| Formula | Space group | Case | Theory | Remark | E_surf [J m-2] |
|---|---|---|---|---|---|
| (11-20)-oriented AgBr3 surface | R-3m | 4.2-Å-thick slab | SCAN | doubtful: it includes the strain energy of another functional's geometry | 0.1 |